## Co₄Al₃Fe [P4/mmm], +3% biaxial strain in the (100) plane
PW91 results
net magnetic moment μ: 0.67 μB per atom

## gadolinium(III) nitride (GdN) [Fm3̄m], at 12 GPa
r2SCAN results
net magnetic moment μ: 3.50 μB per atom
measured: GdN (Fm-3m) at ambient pressure: saturation moment per atom 3.3 μB (0 K)

## Cu₂MnF₄ [P4₁22]
r2SCAN results
net magnetic moment μ: 0.00 μB per atom

## TaVO₄ [Cmmm], spins alternating (010) planes
PBE results
net magnetic moment μ: 0.00 μB per atom